Crystal & Space group & Method & Formation energy [eV per atom] & experimental value \\
\hline
YSc3C2S2 & P3m1 & DFT-r2SCAN & -1.5 & - \\
PbKBrF$_{2}$ & Cmcm, no. 63 & DFT-r2SCAN & -2.4 & - \\
CeAg2HgCl8 & P2/m & r2SCAN+rVV10 & -1.4 & - \\
BaSn2O3 & C2/m & r2SCAN+rVV10 & -2.0 & - \\
yttrium nickel ruthenium boride YNi$_{2}$RuB & P4/mmm, no. 123 & DFT-r2SCAN & -0.5 & - \\
YbSeO$_{4}$ & Cmcm, no. 63 & DFT-r2SCAN & -1.8 & - \\
gadolinium cobalt boride GdCo$_{12}$B$_{6}$ & R$\bar{3}$m, no. 166 & DFT-r2SCAN & -0.2 & - \\
BaInF5 & P21/c & DFT-r2SCAN & -3.4 & - \\
Rh4Si3P & Pm & DFT-r2SCAN & -0.8 & - \\
Fe$_{2}$Rh$_{2}$Pt$_{5}$ intermetallic & Fmmm, no. 69 & DFT-r2SCAN & -0.2 & - \\
trirutile-type manganese antimonate & - & r2SCAN+U & -1.8 & - \\
AlLiB$_{2}$O$_{5}$ & C2/c, no. 15 & DFT-r2SCAN & -2.8 & - \\
titanium tin antimonide Ti$_{6}$Sn$_{2}$Sb & P$\bar{6}$2m, no. 189 & DFT-r2SCAN & -0.4 & - \\
Sr$_{2}$RhZn$_{5}$ intermetallic & I4mm, no. 107 & DFT-r2SCAN & -0.2 & - \\
BaZnSn$_{2}$ intermetallic & Cmcm, no. 63 & DFT-r2SCAN & -0.5 & - \\
α-sodium azide & - & DFT-r2SCAN & -0.1 & NaN3 (R-3m): formation enthalpy 21 kJ/mol \\
BaFePO$_{5}$H & P2$_{1}$2$_{1}$2$_{1}$, no. 19 & r2SCAN+U & -2.4 & - \\
C$_{6}$H$_{16}$GaNO & P2$_{1}$, no. 4 & r2SCAN+rVV10 & -0.3 & - \\
LaNiSn intermetallic & C2/m, no. 12 & DFT-r2SCAN & -0.6 & - \\
H$_{5}$IO$_{6}$ & P2$_{1}$/c, no. 14 & r2SCAN+rVV10 & -0.7 & formation enthalpy -185.78 kcal/mol (from solid iodine and gaseous elements) \\
Mg$_{4}$IrPtAl$_{2}$ intermetallic & P$\bar{6}$m2, no. 187 & DFT-r2SCAN & -0.7 & - \\
Zr$_{3}$CrMn$_{8}$ intermetallic & P1, no. 1 & DFT-r2SCAN & 0.0 & - \\
Hf$_{5}$Fe$_{4}$Pd intermetallic & P4/mmm, no. 123 & DFT-r2SCAN & -0.2 & - \\
Ba$_{6}$Pt$_{2}$Ag intermetallic & R3, no. 146 & DFT-r2SCAN & -0.5 & - \\
cesium cobalt plutonium chloride CsCo$_{2}$PuCl$_{8}$ & R32, no. 155 & r2SCAN+U+rVV10 & -1.6 & - \\
francium scandium sulfide FrScS$_{2}$ & R$\bar{3}$m, no. 166 & r2SCAN+rVV10 & -2.0 & - \\
VMnIrGa intermetallic & I$\bar{4}$m2, no. 119 & DFT-r2SCAN & -0.4 & - \\
Pb$_{2}$Ni$_{3}$Se$_{2}$ shandite & - & DFT-r2SCAN & -0.3 & - \\
KFr$_{2}$SbBr$_{6}$ & Fm$\bar{3}$m, no. 225 & r2SCAN+rVV10 & -1.5 & - \\
ErRh3B & Pm-3m & DFT-r2SCAN & -0.9 & - \\
rubidium thallium zirconium telluride RbTlZrTe$_{3}$ & P2$_{1}$/m, no. 11 & r2SCAN+rVV10 & -1.0 & - \\
PdAuZn$_{2}$ intermetallic & Pmma, no. 51 & DFT-r2SCAN & -0.4 & - \\